Computed values

Calculations on CuZn₇ (Fmmm, orthorhombic) (-3% isotropic strain within the (010) plane) with r2SCAN yield a mean in-plane stress (negative in compression) of -5.132 GPa.

With r²SCAN+rVV10, we obtain for Mo4S3SeTe4 (P3m1) (+3% biaxial strain in the (0001) plane, other dimensions held) a mean in-plane stress (negative in compression) of 5.474 GPa.

Calculations on LaCoGe (P4/nmm) (-1.5% biaxial strain in the (001) plane) with rVV10 yield a mean in-plane stress (negative in compression) of -1.908 GPa.

Calculations on Hf₄Y₃LaO₁₄ (R-3m, rhombohedral) ((0001) plane strained biaxially by -1.5%, remaining dimensions unchanged) with r2SCAN yield a mean in-plane stress (negative in compression) of -7.176 GPa.

With PBEsol, we obtain for MgPb₅Se₃Te₃ (P3m1, trigonal) ((11-20) plane strained biaxially by -4.5%, remaining dimensions unchanged) a mean in-plane stress (negative in compression) of -6.694 GPa.

Calculations on Ba2HfZrF12 (C222) (+1.5% biaxial strain in the (100) plane, other dimensions held) with r2SCAN yield a mean in-plane stress (negative in compression) of 2.842 GPa.

Calculations on HgBa₂As₂ (Cmc2₁, orthorhombic) ((001) plane strained biaxially by -2.4%, remaining dimensions unchanged) with PBEsol yield a mean in-plane stress (negative in compression) of -2.684 GPa.

With PBEsol, we obtain for Cu₂BaO₂ (I4₁/amd, tetragonal) (+1% isotropic strain within the (001) plane) (remark: doubtful) a mean in-plane stress (negative in compression) of 0.884 GPa.

Calculations on CoPt7 (Fm-3m) (+2% biaxial strain in the (001) plane, other dimensions held) with PBEsol yield a mean in-plane stress (negative in compression) of 10.67 GPa.

With r2SCAN, we obtain for inverse Heusler CoMn₂Ge (-1.5% isotropic strain within the (001) plane) (remark: doubtful: the run may have ended in a false, metastable or unconverged electronic or spin state) a mean in-plane stress (negative in compression) of -0.113 GPa.

With PBEsol, we obtain for Au₆PtAg (I4/mmm, tetragonal) ((110) plane strained biaxially by +2.25%, remaining dimensions unchanged) a mean in-plane stress (negative in compression) of 7.177 GPa.

With PBEsol, we obtain for AlB2-type CrB₂ (-1.5% isotropic strain within the (0001) plane) (remark: doubtful) a mean in-plane stress (negative in compression) of -8.384 GPa.

Calculations on zeta′-SnAu₅ ((0001) plane strained biaxially by +3%, remaining dimensions unchanged) with PBEsol yield a mean in-plane stress (negative in compression) of 7.575 GPa.

With r2SCAN, we obtain for MnCo2Ge (Fm-3m) (-1.5% biaxial strain in the (001) plane) a mean in-plane stress (negative in compression) of -4.316 GPa.

Calculations on AlZnBa₂ (Imm2, orthorhombic) (-0.75% isotropic strain within the (100) plane) with optB88-vdW yield a mean in-plane stress (negative in compression) of -0.464 GPa.

Calculations on CuIrBa₂O₆ (I4/m, tetragonal) (+3% isotropic strain within the (100) plane) with PBEsol yield a mean in-plane stress (negative in compression) of 5.454 GPa.

Calculations on InPt₂Y₂ (P4/mbm, tetragonal) (+1.5% isotropic strain within the (001) plane) with PBEsol yield a mean in-plane stress (negative in compression) of 2.306 GPa.

With r2SCAN, we obtain for NiCoP (P4/nmm, tetragonal) (-3% isotropic strain within the (100) plane) a mean in-plane stress (negative in compression) of -13.54 GPa.

Calculations on Sn₂Rh₃Ba (P6/mmm, hexagonal) (-2% isotropic strain within the (11-20) plane) with PBEsol yield a mean in-plane stress (negative in compression) of -5.311 GPa.

Calculations on PdCs₂S₂ (Cmc2₁, orthorhombic) (-3.6% isotropic strain within the (100) plane) with r2SCAN yield a mean in-plane stress (negative in compression) of -2.852 GPa.

Calculations on Cu₄P₃S₄ (P-1, triclinic) ((001) plane strained biaxially by -2.4%, remaining dimensions unchanged) with r2SCAN yield a mean in-plane stress (negative in compression) of -3.513 GPa.

With r2SCAN, we obtain for Al2TiO5 (Pnnm) (+3% biaxial strain in the (010) plane, other dimensions held) a mean in-plane stress (negative in compression) of 9.885 GPa.

With r²SCAN+D3(BJ), we obtain for Sb₂InSn (P4/mmm, tetragonal) (-2% isotropic strain within the (001) plane) a mean in-plane stress (negative in compression) of -3.615 GPa.

With r2SCAN, we obtain for Hf2FePtSb2 (I-42d) (+2.4% biaxial strain in the (001) plane, other dimensions held) a mean in-plane stress (negative in compression) of 7.576 GPa.

With r2SCAN, we obtain for Al₅FeHf (P4/mmm, tetragonal) (-3.6% isotropic strain within the (110) plane) a mean in-plane stress (negative in compression) of -9.870 GPa.

With PBEsol, we obtain for Sn₂Sb₂Te₃S₂ (Cm, monoclinic) (-3% isotropic strain within the (100) plane) a mean in-plane stress (negative in compression) of -3.487 GPa.

With PBEsol, we obtain for GaIn₄AsSb₄ (Imm2, orthorhombic) (+0.8% isotropic strain within the (001) plane) a mean in-plane stress (negative in compression) of 0.467 GPa.

Calculations on SnSi₃O₈ (C2, monoclinic) ((001) plane strained biaxially by +4.5%, remaining dimensions unchanged) with r2SCAN yield a mean in-plane stress (negative in compression) of 0.944 GPa.

Calculations on Pd5ZnBi (P4/mmm) (+2% biaxial strain in the (001) plane) with PBEsol yield a mean in-plane stress (negative in compression) of 1.942 GPa.

With MS0, we obtain for PoSe₃ (Im-3m, cubic) (+2.25% isotropic strain within the (001) plane) a mean in-plane stress (negative in compression) of 2.982 GPa.

With PBEsol, we obtain for BaSrGa6AlIn (Imm2) (-1% biaxial strain in the (010) plane) a mean in-plane stress (negative in compression) of -0.756 GPa.

With r2SCAN, we obtain for zircon-type VScO₄ (I4₁/amd, tetragonal) ((110) plane strained biaxially by +3%, remaining dimensions unchanged) a mean in-plane stress (negative in compression) of 9.789 GPa.